Simulation summary

compound & symmetry & system & functional & remark & result \\
\hline
scheelite-type VLuO4 & I4_1/a, No. 88 & N_{O}, in the growth that favours it most & r2SCAN with HSE06 band edges & further charges may be stable & formation energy with Fermi level at valence band top (charge +2) -0.38 eV \\
Hf2CuGe4 & Cmcm & holes & r2SCAN + spin-orbit coupling & The undoped crystal's own electrons and holes change the coefficient by 10 μV/K or more up to 10²¹ per cm³ at 300 K, up to 10²¹ at 600 K and up to 10²¹ at 900 K, and the second set's often at heavier doping and lower temperature too. Those values hang on the overlap, and on giving electrons and holes the same relaxation time & highest power factor over relaxation time (300 K) 0.88 ×10¹⁰ W/(m K² s); highest power factor over relaxation time (600 K) 1.9 ×10¹⁰ W/(m K² s); highest power factor over relaxation time (900 K) 3.1 ×10¹⁰ W/(m K² s) \\
TiV2S4 & C2/m & - & r2SCAN + spin-orbit coupling & - & orbital moments (spins along [0.03 0 1], V) -0.025 μB \\
OsYSr2O6 & P2_1/c, No. 14 & - & r²SCAN & - & field gradient Vzz (Os) 1.13 ×10²¹ V/m²; field gradient's asymmetry (Os) 0.82; quadrupole coupling size (Os) 23.5 MHz; highest NQR line (Os) 13.0 MHz \\
Al4CO4 & Cmc2_1, No. 36 & - & r²SCAN & signs depend on the cell's orientation & ions' part of the Pockels coefficient (r51) -0.09 pm/V; ions' part of the Pockels coefficient (r13) -0.46 pm/V; ions' part of the Pockels coefficient (r42) 0.04 pm/V \\
Ag2NiCl6 & Pnnm & - & r²SCAN & - & Neel temperature 65 K; mean field temperature 76 K; Curie Weiss temperature -19 K; magnon bandwidth 27 meV \\
K2NaBP2 & C2/m & at 300 K & r2SCAN+rVV10 & - & lattice thermal conductivity (b) 1.4 W/(m K) \\
chalcopyrite CdSiAs2 & I-42d, No. 122 & Cd_{As} & HSE06 & - & transition level above valence band (+1/0) 0.97 eV; transition level below conduction band (+1/0) 0.46 eV; transition level above valence band (0/-1) 1.10 eV; transition level below conduction band (0/-1) 0.33 eV \\
In4Au2Sr & Cmmm, No. 65 & 197Au Mössbauer parameters & r²SCAN & - & quadrupole splitting (Au) -2.14 mm/s; field gradient Vzz (Au) -20.2 ×10²¹ V/m²; field gradient's asymmetry (Au) 0.04 \\
GaInBa2O5 & Imma, No. 74 & Ga_{In}, in the growth that favours it most & r2SCAN with HSE06 band edges & - & formation energy with Fermi level at valence band top (charge +1) 0.49 eV \\
CrNiP & Pnma & - & r2SCAN + spin-orbit coupling & - & magnetic anisotropy constant 0.028 MJ/m³; magnetic anisotropy energy 0.0063 meV per magnetic atom; magnetic anisotropy field 0.072 T; magnetic hardness parameter 0.19; bound on the energy product 53 kJ/m³ \\
Mn2Pd3Au2 & C2/m & - & r²SCAN & - & quadrupole coupling size (Au) 71.7 MHz; highest NQR line (Au) 41.0 MHz \\
PtNi3Co4 & Pmma, No. 51 & - & r²SCAN & - & field gradient Vzz (Pt) 2.55 ×10²¹ V/m²; field gradient's asymmetry (Pt) 0.02 \\
AuCo3La3 & P2_1/m, No. 11 & - & r²SCAN & - & states at Fermi level 0.86 per eV per atom; unenhanced Sommerfeld coefficient 14.14 mJ/(mol K²); states at Fermi level with spin-orbit coupling 0.87 per eV per atom \\
AuNiV4C2 & P-6m2, No. 187 & - & r2SCAN + spin-orbit coupling & - & orbital moments (spins along a, Ni) 0.018 μB \\
PrZn3P3 & P63/mmc & holes & HSE06 & - & Seebeck coefficient at 600 K (doping 1e+18 per cm³) 228 μV/K; Seebeck coefficient at 600 K (doping 1e+19 per cm³) 328 μV/K; Seebeck coefficient at 600 K (doping 1e+20 per cm³) 153 μV/K; Seebeck coefficient at 600 K (doping 1e+21 per cm³) 62 μV/K \\
CoFe7 & P2/m, No. 10 & - & r2SCAN + spin-orbit coupling & - & magnetic anisotropy constant 0.20 MJ/m³; magnetic anisotropy energy 0.014 meV per magnetic atom; magnetic anisotropy field 0.20 T; magnetic hardness parameter 0.20; bound on the energy product 366 kJ/m³ \\
NiCo6Fe & Amm2, No. 38 & - & r2SCAN + spin-orbit coupling & - & magnetic anisotropy constant 0.92 MJ/m³; magnetic anisotropy energy 0.062 meV per magnetic atom; magnetic anisotropy field 1.2 T; magnetic hardness parameter 0.56; bound on the energy product 736 kJ/m³ \\
NbRbO3 & P4mm, No. 99 & W_{Nb}, in the growth that favours it most & r2SCAN with HSE06 band edges & further charges may be stable & formation energy with Fermi level in mid gap -0.70 eV \\
GaPO3S & P1, No. 1 & - & r²SCAN & - & rms displacement at 298 K (Ga, a) 0.094 Å; rms displacement at 298 K (Ga, b) 0.099 Å; rms displacement at 298 K (Ga, c) 0.105 Å; rms displacement at 298 K (P, a) 0.089 Å; rms displacement at 298 K (P, b) 0.094 Å; rms displacement at 298 K (P, c) 0.100 Å \\
AlFeMo & I4mm, No. 107 & - & r2SCAN + spin-orbit coupling & - & orbital moments (spins along c, Fe) 0.044 μB; orbital moments (spins along [1 −1 0], Fe) 0.047 μB \\
Na2BeB2O5 & C2/c & V on Na's site & r2SCAN with HSE06 band edges & - & transition level above valence band (+3/+2) 0.47 eV; transition level below conduction band (+3/+2) 6.29 eV; transition level above valence band (+2/+1) 2.54 eV; transition level below conduction band (+2/+1) 4.22 eV; transition level above valence band (+1/0) 5.92 eV; transition level below conduction band (+1/0) 0.84 eV \\
Ti2V2C3 & C2/m & neutral Ti vacancy, Ti-rich & r²SCAN & ends as V on Ti's site beside a vacancy of V & formation energy 5.22 eV \\
Nb3CuO8 & P2_1/c, No. 14 & O_{i} & r2SCAN with HSE06 band edges & further charges may be stable & transition level above valence band (-1/-2) 0.98 eV; transition level below conduction band (-1/-2) 0.80 eV \\